First-principles data

crystal & space group & case & theory & remark & isotropic hf interaction constant a of ⁶⁹Ga [MHz] & ⁶⁹Ga anisotropic hyperfine parameter b (A∥ = a + 2b) [MHz] \\
\hline
wurtzite GaN & P63mc & Na on Ga's site, charge +1, spin 3/2, about C3v symmetry, nucleus: Ga with 4 N at 1.94 to 1.95 Å, 3.45 Å from the atom with the most spin, mean of 3 alike & DD-PBE0 on HSE06 geometries & the isotropic part lacks core polarization & -3.82 & 0.21 \\